First-principles data

In3BP4 (#115) by GFN1-xTB (tight binding) -> single-crystal elastic constant C44 29.20 GPa, Voigt-Reuss-Hill Poisson ratio ν_VRH 0.356, calculated Vickers hardness (empirical relation) 3.920 GPa, polycrystalline longitudinal sound velocity 5.143 km s⁻¹, aggregate shear-wave velocity VS 2.432 km s⁻¹, ΘD (elastic) 287.9 K
Ti3InB (#221) by DFT-LDA (remark: without LO-TO splitting) -> top zone-centre optical mode 704 1/cm
CrGaV2O8 (#12) by r²SCAN -> magnetic moment 0.25 μB per atom
La2GaAl2Ge (#187), (0001)-plane biaxial strain: -0.5% by HISS+SOC -> theoretical E_gap 0.00 eV
Pb5SSeTe3 (#160) by PET-MAD-S 1.6 (machine-learned potential) -> wavenumber of the lowest-lying optical phonon at the Brillouin zone centre (negative if imaginary) 26.76 1/cm
SrYInSnO6 (#146) by GGA-PBEsol -> ε(0) 13.6
Ta3As (#223) by WC -> theoretical E_gap 0.00 eV
pyrite FeS2 by HSE -> theoretical E_gap 2.30 eV
LaAgSi (#109), using the LaZnSi cell parameters by GGA-PBEsol -> wavenumber of the lowest-lying optical phonon at the Brillouin zone centre (negative if imaginary) 83.61 1/cm
ZrTi2Pt3Si3 (#156), (0001)-plane biaxial strain: +2% by PBEsol0 -> theoretical direct band gap 2.853 eV
K6Cd3O (#12) by GGA-PBEsol -> wavenumber of the lowest-lying optical phonon at the Brillouin zone centre (negative if imaginary) 11.49 1/cm
Cs2BaCaZnSe4 (#8), (010)-plane biaxial strain: +3%, cell clamped out of plane by GGA-PBEsol -> wavenumber of the lowest-lying optical phonon at the Brillouin zone centre (negative if imaginary) 21.91 1/cm, mean clamped-ion dielectric constant 4.472, long-wavelength index of refraction (isotropic average) 2.115
BaCa3Te4 (P4/mmm) by rev-vdW-DF2 -> theoretical direct band gap 1.332 eV
Ti3Pt (Pm-3n), at 1.5 GPa by GGA-PBEsol -> wavenumber of the lowest-lying optical phonon at the Brillouin zone centre (negative if imaginary) 119.1 1/cm
Ba2TlSbO6 (#87), at 12 GPa by r²SCAN -> atomic volume 13.8 Å³/atom
YAu5 (P-62m) by PET-OMat-S (machine-learned potential) (remark: without LO-TO splitting) -> top zone-centre optical mode 165 1/cm
rock salt ScAs (#225) by GGA-PBEsol -> Voigt–Reuss–Hill shear modulus 56.76 GPa, modulus of elasticity (Hill average) 141.4 GPa, single-crystal elastic constant C11 212.5 GPa, single-crystal elastic constant C12 32.76 GPa, single-crystal elastic constant C44 41.37 GPa, highest zone-center phonon frequency of the computed cell 252.5 1/cm
Ag3PS4 (Pmn21), +1.5% biaxial strain in the (001) plane, other dimensions held by GGA-PBEsol (remark: without LO-TO splitting) -> top zone-centre optical mode 506 1/cm
MgAs2P2 (#14) by HSE -> atomic volume 21.6 Å³/atom
Al3N2As (#156), using the Al3N2P cell parameters by HSE -> theoretical E_gap 0.00 eV
HfNb2TaC4 (#10) by GGA-PBEsol -> ΘD (elastic) 651.8 K
τ-MnAl (P4/mmm), +0.5% uniaxial strain along [100] by HSE (remark: doubtful) -> energy difference ΔE with respect to the unstrained lattice 0.217 meV per atom, σ_uniaxial (tensile > 0) 0.897 GPa
Ra2LaBiO6 (#12) by GGA-PBEsol (remark: doubtful) -> harmonic mean of the directional hole effective masses 3.438 m_e
LaScInN3 (Imm2), on the lattice of YScInN3 by HSE -> average nearest-neighbour interatomic distance 2.234 angstrom, average of the 6 shortest interatomic distances from the La site 2.422 angstrom
NbWSSe3 (P3m1), at 2 GPa by rev-vdW-DF2 -> density of electronic states g(E) within roughly 0.2 eV on either side of the Fermi level 0.465 states/eV per atom
CdSnAsSb (#160), ε_[0001] = +3%, uniaxial by BLYP -> density of electronic states g(E) within roughly 0.2 eV on either side of the Fermi level 0.106 states/eV per atom, energy difference ΔE with respect to the unstrained lattice 4.475 meV per atom, σ_uniaxial (tensile > 0) 1.285 GPa
PtPdNi2Si2 (#99) by PET-OMat-S (machine-learned potential) -> single-crystal elastic constant C44 63.04 GPa, Voigt-Reuss-Hill Poisson ratio ν_VRH 0.353, polycrystalline longitudinal sound velocity 5.220 km s⁻¹, aggregate shear-wave velocity VS 2.485 km s⁻¹, ΘD (elastic) 355.2 K
PNSe (#145) by DFT-LDA -> ΘD (elastic) 363.5 K
Li2Nb2Se3S (#156), ε_[11-20] = +3%, uniaxial by HSE -> theoretical direct band gap 1.352 eV, energy difference ΔE with respect to the unstrained lattice 7.243 meV per atom, σ_uniaxial (tensile > 0) 4.364 GPa
FrRbLuInI6 (#216) by r²SCAN -> harmonic mean of the directional hole effective masses 0.508 m_e, highest zone-center phonon frequency of the computed cell 128.9 1/cm
SrLaFe2O6 (#225) by PBEsol+DMFT -> theoretical E_gap 0.00 eV
IrPtAl2 (#47) by r²SCAN -> heat of formation -1.01 eV/atom